At the PBEsol+SOC level, MnHgCl₂ (manganese mercury chloride) (C2/m) shows a net magnetic moment μ of 0.00 μB/atom.
According to HSE06, InGa4P4Sb (R3m) (+4.5% shear strain between [11-20] and [1-100]) has a calculated VBM–CBM gap of 0.38 eV.
According to PET-OMat-S (machine-learned potential), the W-Mo-Ru-Ni compound WMoRuNi (Pmmm) has a K0 of 265 GPa.
According to HSE06, the Ca-La-Ti-Ir compound CaLaTi₄Ir₆ (I4/mmm) has a heat of formation of -0.91 eV/atom.